Calculated properties

r²SCAN predicts that Ba$_3$Ru$_2$O$_7$ (space group I4/mmm) (lattice fixed to that of Sr$_3$Ru$_2$O$_7$) has a net magnetization of 0.3 μB/atom.